Computed values

isolated H adatom on the bare Si–O–Si-reconstructed α-quartz SiO2(0001) slab by r2SCAN+rVV10 → nearest-neighbour distance to O at the preferred adsorption site 2.88 Å, vertical adatom height in the most favourable adsorption site, referenced to the clean surface's outermost atom 2.32 Å, Bader charge at the lowest-energy site 0.01 e, size of the adatom's Hirshfeld spin moment at its lowest-energy binding site 0.94 Bohr magnetons
a single N adatom on bare anatase TiO2(101) by r2SCAN+rVV10 → nearest-neighbour distance to O at the preferred adsorption site 1.26 Å, vertical adatom height in the most favourable adsorption site, referenced to the clean surface's outermost atom 0.25 Å, Bader charge at the lowest-energy site -0.36 e, size of the adatom's Hirshfeld spin moment at its lowest-energy binding site 0.47 Bohr magnetons